HfI7In3 in Cm by r²SCAN+rVV10 => Hf–I nearest-neighbor distance 2.83 Å, In–I nearest-neighbor distance 3.10 Å
TaVSb4 in Cm by DFT-r2SCAN => V–Sb nearest-neighbor distance 2.74 Å, dNN(Sb–Sb) 2.80 Å, Ta–Sb nearest-neighbor distance 2.84 Å
elpasolite Cs2F6KY by DFT-r2SCAN => Y–F nearest-neighbor distance 2.17 Å, K–F nearest-neighbor distance 2.55 Å, Cs–F nearest-neighbor distance 3.34 Å
BiPd8Pt2 in C2/m by DFT-r2SCAN => dNN(Pd–Pd) 2.74 Å, Pd–Pt nearest-neighbor distance 2.75 Å, Pd–Bi nearest-neighbor distance 2.83 Å